Simulation summary

Crystal & Case & Functional & Remark & E(0/-1) − Ev, orthorhombic Hf₀.₅Zr₀.₅O₂ [eV] & (0/-1) thermodynamic charge transition level referenced to the conduction-band minimum of orthorhombic Hf₀.₅Zr₀.₅O₂, positive downward [eV] & Et − Ev (0/-1), a-Al₂O₃ [eV] & Ec − E(0/-1), amorphous Al₂O₃ [eV] \\
\hline
H interstitial defect in the vicinity of the orthorhombic Hf₀.₅Zr₀.₅O₂(100)/a-Al₂O₃ interface & 2.1 Å into the amorphous Al2O3 from interface 2, bonded to 1 O at charge +1, bonded to 1 Al at charge -1 & HSE06 & one site in one model; a metastable level; this method missed its lab check & 2.16 & 3.40 & 1.76 & 3.67 \\